Crystal; Case; Method; Zero-point vibrational energy (ZPVE) correction to the barrier from the adsorbed state [eV]; ΔZPE‡ relative to the separated reactants [eV]; ZPE contribution to the adsorption energy of the intact reactant [eV]; Zero-point correction to the reaction energy (from the separated reactants to the product) [eV]
Cl-covered Si(111); reaction GeCl2(g) + Cl* → GeCl3* (insertion in a surface bond) at a surface Si atom, 1.15 nm² cell; r²SCAN+rVV10; 0.01; 0.01; 0.01; 0.04